Formula & Case & Theory & Remark & Result \\
\hline
TiO$_{2}$ (amorphous) & reaction Ti-O + NH3 → Ti-NH2 + H-O of one molecule with one Ti-O bond, attack on the Ti of an TiO5 unit at one 1.78 Å bond chosen for a low saddle point, leaving O shared by 2 Ti with a bridging angle of 131° & r2SCAN+rVV10 & this method missed its lab check on reaction energies; a learned potential made the glass; other bonds change too; the search is unsure in glasses with a metal; the attacked bond doesn't fully break & reaction energy (from the free gas and the empty glass, negative if favourable) -0.17 eV \\
dissociation of adsorbed CH$_{3}$CH$_{2}$C(O)CCCHCHCH into adsorbed CH$_{3}$CH$_{2}$C(O)CCCHCHC and H on Mo(321) & - & r2SCAN+rVV10//rev-vdW-DF2 & not checked against measurements & reaction energy (each species adsorbed separately) -0.61 eV \\